DFT results

formula & symmetry & theory & remark & energy of formation [eV/atom] \\
\hline
tetragonal PbSrSn$_{2}$O$_{6}$ & I$\bar{4}$2m & PBE+D3 & doubtful: it includes the strain energy of another functional's geometry & -1.76 \\
orthorhombic CaPbSn$_{2}$O$_{6}$ & Pmm2 & r2SCAN & doubtful: it includes the strain energy of another functional's geometry & -1.99 \\